Calculated properties

[PBEsol ΔSCF on r2SCAN+rVV10 geometries] OH-terminated α-cristobalite SiO2(101) bearing 4.9 single Si–OH groups per square nanometer, surface O atom (bonded to H and Si, and to Al of the adsorbate; 0.2 Å above the adsorbate-free surface's top heavy atom) beside the adsorbed product of the step O-SiMe3* + Al2Me6 → O-Al2Me5* + SiMe4 (earlier: SiMe3(NMe2) binds at O-H and loses NMe2 as HNMe2), coverage 0.61 per nm² (remark: its lab check passed, but had no case like this; the product may have lower forms): O 1s core-electron binding energy (CEBE) from the adsorbate-free substrate's vacuum level on a scale anchored to one measured line = 539.94 eV, ΔBE(O 1s) vs. the substrate peak = 2.00 eV